Computed values

* (101) tetragonal Nb$_{4}$BSi surface [P4/mcc, no. 124], 3.8 Å slab: DFT-HSE06 calculated energy gap 0.0 eV
* Pb7HgTe8 [Pmmm], Sb substituting for Pb (site 2 of 4), 1 in 14: DFT-r2SCAN lattice constant a 4.554 Å, cell length b 6.456 Å, length of lattice vector c 18.50 Å, average distance from the dopant site to its 6 nearest neighbors 3.124 Å, relative change in mean atomic volume -0.291 %
* MnSe2O5 [C2/c], (001) surface, 7.6 Å film: DFT-HSE06 electron affinity (EA) 2.5 eV
* trigonal IrCuK$_{2}$H$_{6}$ [P$\bar{3}$m1, no. 164]: DFT-HSE06 calculated largest energy gap near the Fermi level 3.153 eV, calculated E$_{gap}$ (HOMO-LUMO) 3.153 eV
* rhombohedral ordered In$_{0.25}$Ga$_{0.75}$Se$_{0.75}$S$_{0.25}$ [R3m, no. 160], neutral gallium vacancy (V$_{\mathrm{Ga}}$) (next to 1 In and 3 Se), 32-atom host supercell: r²SCAN+D3(BJ) average outward displacement of the defect's nearest neighbors -0.563 Å, maximum change in position of a host atom 1.118 Å
* cubic InZnLaMg [F$\bar{4}$3m, no. 216], mercury atom occupying a zinc lattice site (Hg$_{\mathrm{Zn}}$), 1/8 substitution: DFT-HSE06 substitution energy -0.4 eV
* SrCaAuZn3 [Cm]: DFT-r2SCAN density of states within about 0.4 eV of the Fermi energy 0.549 states/eV per atom
* (100) monoclinic NiW$_{2}$P$_{3}$ surface [C2/m, no. 12], 18.2 Å slab: DFT-r2SCAN density of states within about 0.2 eV of the Fermi energy 0.472 states/eV per atom
* Zr6CuGaGe [P-6]: DFT-PBEsol cell volume per atom 19 Å³ per atom
* Sr2CaBN3 [P4/mmm], (110) surface, 13.0 Å film: r²SCAN+SOC electron affinity (EA) 1.4 eV
* orthorhombic ordered PbS$_{0.2}$Te$_{0.2}$Se$_{0.6}$ [Imm2, no. 44]: DFT-PBEsol E$_{f}$ -0.5 eV atom⁻¹
* rutile NiF$_{2}$, indium atom occupying a nickel lattice site (In$_{\mathrm{Ni}}$), 1/8 substitution: PBEsol+DMFT largest screened d-shell local moment in the paramagnetic phase 1.942 μB, largest instantaneous d-shell magnetic moment 1.957 μB
* (110) orthorhombic BaCaCdAsBi surface [Cmc2$_{1}$, no. 36], 8.9 Å slab: DFT-PBEsol E$_{vac}$ − E$_{VBM}$ 3.3 eV
* Mg9AlPd4Cu2 [Cm], middle pair: DFT-HSE06 density of states within about 0.4 eV of the Fermi energy 0.286 states/eV per atom
* TaNb2W2Si10 [Fmmm]: r²SCAN-L calculated energy gap 0.0 eV
* tetragonal BiInAu$_{4}$Sb$_{2}$ [I4/mmm, no. 139], arsenic atom occupying a bismuth lattice site (As$_{\mathrm{Bi}}$), 1/4 substitution: DFT-PBEsol substitution energy 0.2 eV